Calculated properties

We ran WC on CsKNa2Te2 (P-3m1) and found that its m<sub>e</sub>* is 0.21 mₑ.

We ran OFR2 on UNaKCsCl<sub>6</sub> (F-43m, no. 216) and found that its m<sub>e</sub>* is 0.51 mₑ.

When a freestanding sheet of Mn<sub>2</sub>PbBr<sub>6</sub> (C2/m, no. 12) (1 layer) is calculated with rVV10 (remark: doubtful: the k-points may have missed a band edge, or a crossing of bands), the m<sub>e</sub>* is 1.70 mₑ.

We ran MVS on MgSe2SiTe2Tl2 (C2) and found that its m<sub>e</sub>* is 0.36 mₑ.